crystal; theory; remark; result
SrZn2P2(0001)/Ta3N5(023) stack; r²SCAN+rVV10; -; "work of separation 0.683 J/m²; shortest distance across 1.72 Å; interface dipole -0.565 eV"
Al(111)/Cu(111) stack, fit 3; r²SCAN+rVV10; -; "work of separation 2.98 J/m²; shortest distance across 2.36 Å; contact potential -0.817 eV"
Os(0001)/A15 W(111) stack; r²SCAN+rVV10; -; "work of separation 6.00 J/m²; shortest distance across 2.55 Å; contact potential 1.15 eV"
Pbcn Mo2C(010) on I4/mcm CoSn2(110); r²SCAN+rVV10; -; "work of separation 2.95 J/m²; shortest distance across 2.15 Å"
MgSe(100)/BaWO4(001) stack; r²SCAN+rVV10; -; "work of separation 1.05 J/m²; shortest distance across 2.07 Å; interface dipole 0.821 eV"
CoCr2O4(110)/monoclinic Al2O3(100) stack, fit 2; r²SCAN+rVV10; -; "work of separation 0.991 J/m²; shortest distance across 1.96 Å; interface dipole -0.625 eV"
body-centered cubic W(100)/Cs2ZrCl6(100) stack; r²SCAN+rVV10; this method failed a lab check: work of separation; work of separation 0.375 J/m²
Cu2GeS3(010)/LiC(011) stack; r²SCAN+rVV10; -; "work of separation 0.907 J/m²; shortest distance across 1.92 Å; interface dipole 2.62 eV"